Calculated properties

We ran r2SCAN on r2SCAN+rVV10 geometries on the reaction Nb-O + H2 → Nb-H + H-O of one molecule with one Nb-O bond in a-Nb₂O₅ (one typical bond, r = 1.86 Å, θ(Nb–O–Nb) = 145°, nearest neighbors of attacked Nb: 6 O, of leaving O: 2 Nb) (remark: the same calculation in r2SCAN+rVV10 missed its lab check on reaction energies; a learned potential made the glass; other bonds change too; the search is unsure in glasses with a metal; reducing the cations instead may be far more favourable; the attacked bond doesn't fully break) and found that its Δ_rE relative to the infinitely separated molecule and glass, negative if exoergic is 1.07 eV.